r2SCAN + Boltzmann transport with a constant mean free path gives Y2Zn17 in R-3m (r2SCAN structure) (remark: not checked against measurements) a transverse orbital magnetoresistance Δρ/ρ at Bλ = 100 T nm (averaged over three axes) of 4.5 %, a transverse orbital magnetoresistance Δρ/ρ at Bλ = 1000 T nm (averaged over three axes) of 97 %, a three-axis-averaged longitudinal orbital magnetoresistance at Bλ = 100 T·nm of 2.5 % and a three-axis-averaged longitudinal orbital magnetoresistance at Bλ = 1000 T·nm of 31 %.

r2SCAN + SOC + Boltzmann transport with a constant mean free path predicts that CaZnPb in P63/mmc (r2SCAN structure) (remark: not checked against measurements) has a transverse orbital magnetoresistance Δρ/ρ at Bλ = 100 T nm (averaged over three axes) of 3.1 %, a transverse orbital magnetoresistance Δρ/ρ at Bλ = 1000 T nm (averaged over three axes) of 110 %, a three-axis-averaged longitudinal orbital magnetoresistance at Bλ = 100 T·nm of 0.64 % and a three-axis-averaged longitudinal orbital magnetoresistance at Bλ = 1000 T·nm of 10 %.

r2SCAN + SOC + Boltzmann transport with a constant mean free path gives Ir3Li in Imm2 (r2SCAN structure, axes a < c < b) (remark: not checked against measurements) a transverse orbital magnetoresistance Δρ/ρ at Bλ = 100 T nm (averaged over three axes) of 0.92 %, a transverse orbital magnetoresistance Δρ/ρ at Bλ = 1000 T nm (averaged over three axes) of 28 %, a three-axis-averaged longitudinal orbital magnetoresistance at Bλ = 100 T·nm of 0.33 % and a three-axis-averaged longitudinal orbital magnetoresistance at Bλ = 1000 T·nm of 9.2 %.

r2SCAN + Boltzmann transport with a constant mean free path gives Li2Sb in P-62c (r2SCAN structure) (remark: not checked against measurements) a transverse orbital magnetoresistance Δρ/ρ at Bλ = 100 T nm (averaged over three axes) of 0.74 %, a transverse orbital magnetoresistance Δρ/ρ at Bλ = 1000 T nm (averaged over three axes) of 34 %, a three-axis-averaged longitudinal orbital magnetoresistance at Bλ = 100 T·nm of 0.47 % and a three-axis-averaged longitudinal orbital magnetoresistance at Bλ = 1000 T·nm of 20 %.

r2SCAN + Boltzmann transport with a constant mean free path predicts that Sr3In4Pb in Cmcm (r2SCAN structure, axes a < b < c) (remark: not checked against measurements) has a transverse orbital magnetoresistance Δρ/ρ at Bλ = 100 T nm (averaged over three axes) of 4.2 %, a transverse orbital magnetoresistance Δρ/ρ at Bλ = 1000 T nm (averaged over three axes) of 120 %, a three-axis-averaged longitudinal orbital magnetoresistance at Bλ = 100 T·nm of 1.1 % and a three-axis-averaged longitudinal orbital magnetoresistance at Bλ = 1000 T·nm of 13 %.

r2SCAN + SOC + Boltzmann transport with a constant mean free path gives VRh in P4/mmm (r2SCAN structure) (remark: not checked against measurements; the lattice has imaginary phonons at 295 K in one or more functionals) a transverse orbital magnetoresistance Δρ/ρ at Bλ = 100 T nm (averaged over three axes) of 0.35 %, a transverse orbital magnetoresistance Δρ/ρ at Bλ = 1000 T nm (averaged over three axes) of 11 %, a three-axis-averaged longitudinal orbital magnetoresistance at Bλ = 100 T·nm of 0.14 % and a three-axis-averaged longitudinal orbital magnetoresistance at Bλ = 1000 T·nm of 4.6 %.

HSE06 + Boltzmann transport with a constant mean free path gives half-Heusler MgPtSb in F-43m (r2SCAN structure) (remark: not checked against measurements) a transverse orbital magnetoresistance Δρ/ρ at Bλ = 100 T nm (averaged over three axes) of 0.83 %, a transverse orbital magnetoresistance Δρ/ρ at Bλ = 1000 T nm (averaged over three axes) of 21 %, a three-axis-averaged longitudinal orbital magnetoresistance at Bλ = 100 T·nm of 1.1 % and a three-axis-averaged longitudinal orbital magnetoresistance at Bλ = 1000 T·nm of 19 %.

HSE06 + Boltzmann transport with a constant mean free path predicts that Ga2La3Ni4 in C2/m (r2SCAN structure, axes b < c < a) (remark: not checked against measurements) has a transverse orbital magnetoresistance Δρ/ρ at Bλ = 100 T nm (averaged over three axes) of 3.3 %, a transverse orbital magnetoresistance Δρ/ρ at Bλ = 1000 T nm (averaged over three axes) of 76 %, a three-axis-averaged longitudinal orbital magnetoresistance at Bλ = 100 T·nm of 1.6 % and a three-axis-averaged longitudinal orbital magnetoresistance at Bλ = 1000 T·nm of 26 %.

LAK + Boltzmann transport with a constant mean free path gives Au2InY2 in P4/mbm (r2SCAN structure) (remark: not checked against measurements) a transverse orbital magnetoresistance Δρ/ρ at Bλ = 100 T nm (averaged over three axes) of 3.3 %, a transverse orbital magnetoresistance Δρ/ρ at Bλ = 1000 T nm (averaged over three axes) of 60 %, a three-axis-averaged longitudinal orbital magnetoresistance at Bλ = 100 T·nm of 2.2 % and a three-axis-averaged longitudinal orbital magnetoresistance at Bλ = 1000 T·nm of 22 %.

r2SCAN + SOC + Boltzmann transport with a constant mean free path gives Ba3Li4Sn8 in C2/m (r2SCAN structure, axes b < c < a) (remark: not checked against measurements) a transverse orbital magnetoresistance Δρ/ρ at Bλ = 100 T nm (averaged over three axes) of 2.5 %, a transverse orbital magnetoresistance Δρ/ρ at Bλ = 1000 T nm (averaged over three axes) of 87 %, a three-axis-averaged longitudinal orbital magnetoresistance at Bλ = 100 T·nm of 1.0 % and a three-axis-averaged longitudinal orbital magnetoresistance at Bλ = 1000 T·nm of 21 %.

r2SCAN + SOC + Boltzmann transport with a constant mean free path predicts that B2La3N3Ni2 in I4/mmm (r2SCAN structure) (remark: not checked against measurements) has a transverse orbital magnetoresistance Δρ/ρ at Bλ = 100 T nm (averaged over three axes) of 1.9 %, a transverse orbital magnetoresistance Δρ/ρ at Bλ = 1000 T nm (averaged over three axes) of 60 %, a three-axis-averaged longitudinal orbital magnetoresistance at Bλ = 100 T·nm of 0.69 % and a three-axis-averaged longitudinal orbital magnetoresistance at Bλ = 1000 T·nm of 18 %.

HSE06 + Boltzmann transport with a constant mean free path predicts that Co2Ga7Mg3 in C2/c (r2SCAN structure, axes a < c < b) (remark: not checked against measurements) has a transverse orbital magnetoresistance Δρ/ρ at Bλ = 100 T nm (averaged over three axes) of 5.1 %, a transverse orbital magnetoresistance Δρ/ρ at Bλ = 1000 T nm (averaged over three axes) of 100 %, a three-axis-averaged longitudinal orbital magnetoresistance at Bλ = 100 T·nm of 2.9 % and a three-axis-averaged longitudinal orbital magnetoresistance at Bλ = 1000 T·nm of 46 %.

r2SCAN + Boltzmann transport with a constant mean free path predicts that Sn4P3 in R-3m (r2SCAN structure) (remark: not checked against measurements) has a transverse orbital magnetoresistance Δρ/ρ at Bλ = 100 T nm (averaged over three axes) of 4.5 %, a transverse orbital magnetoresistance Δρ/ρ at Bλ = 1000 T nm (averaged over three axes) of 87 %, a three-axis-averaged longitudinal orbital magnetoresistance at Bλ = 100 T·nm of 2.2 % and a three-axis-averaged longitudinal orbital magnetoresistance at Bλ = 1000 T·nm of 42 %.

r2SCAN + SOC + Boltzmann transport with a constant mean free path predicts that Chevrel-phase LaMo6S8 (r2SCAN structure) (remark: not checked against measurements) has a transverse orbital magnetoresistance Δρ/ρ at Bλ = 100 T nm (averaged over three axes) of 1.1 %, a transverse orbital magnetoresistance Δρ/ρ at Bλ = 1000 T nm (averaged over three axes) of 33 %, a three-axis-averaged longitudinal orbital magnetoresistance at Bλ = 100 T·nm of 0.48 % and a three-axis-averaged longitudinal orbital magnetoresistance at Bλ = 1000 T·nm of 18 %.

r2SCAN + SOC + Boltzmann transport with a constant mean free path gives B2CLaPt2 in I4/mmm (r2SCAN structure) (remark: not checked against measurements) a transverse orbital magnetoresistance Δρ/ρ at Bλ = 100 T nm (averaged over three axes) of 0.98 %, a transverse orbital magnetoresistance Δρ/ρ at Bλ = 1000 T nm (averaged over three axes) of 27 %, a three-axis-averaged longitudinal orbital magnetoresistance at Bλ = 100 T·nm of 0.54 % and a three-axis-averaged longitudinal orbital magnetoresistance at Bλ = 1000 T·nm of 21 %.

LAK + Boltzmann transport with a constant mean free path predicts that AgInLi2 in F-43m (r2SCAN structure) (remark: not checked against measurements) has a transverse orbital magnetoresistance Δρ/ρ at Bλ = 100 T nm (averaged over three axes) of 0.49 %, a transverse orbital magnetoresistance Δρ/ρ at Bλ = 1000 T nm (averaged over three axes) of 18 %, a three-axis-averaged longitudinal orbital magnetoresistance at Bλ = 100 T·nm of 0.28 % and a three-axis-averaged longitudinal orbital magnetoresistance at Bλ = 1000 T·nm of 9.3 %.